Computed values

LiSmEu2O4 (#62) was studied in DFT-r2SCAN, where its net moment μ_net not counting the samarium 4f electrons equals 14 μB per formula unit, its net magnetisation with the 4f moments on Sm omitted equals 1.43 T and its Fermi-level spin polarization in percent (Sm 4f moments excluded) equals 88.